Calculated properties

We ran DFT (r2SCAN) on an O atom (bonded to 2 In, 1 Ga and 1 Zn; 2.70 Å from the defect) at an O vacancy holding one H (charge -1; as H on metal; the missing O was bonded to 2 Ga and 1 Zn; nearest metals Zn at 1.4 Å, Ga at 1.4 Å, Ga at 2.0 Å, Zn at 3.4 Å and Zn at 3.7 Å) in amorphous InGaZnO₄ quenched at 3 K/ps (remark: such values missed their lab check; a learned potential made the glass; it may ionize in a larger cell; metals trap two of the electrons, and in HSE06 such forms are almost never as stable as charge +1) and found that its electric quadrupole coupling constant C_Q of the O-17 nucleus is 2.51 MHz and its quadrupolar asymmetry parameter ηQ is 0.67.